DFT results

We ran ωB97X-D3(BJ) on the gas-phase silylation Cu(dmap)2 + Si2H6 → Cu(SiH3)(dmap) + SiH3OCH(CH2N(CH3)2)(CH3) (dmap: 1-dimethylamino-2-propoxide) and found that its newly formed Cu–Si bond distance in product 1 is 2.31 Å, its Mayer bond order (MBO) of the newly formed Cu–Si bond in the first product is 0.94, its Hirshfeld partial charge on the Cu atom of the first product is 0.47 e, its Si-O distance (new bond, second product) is 1.66 Å, its Si-O Mayer BO (bond formed, product 2) is 1.21 and its Hirshfeld atomic charge of Si in the second reaction product is 0.32 e.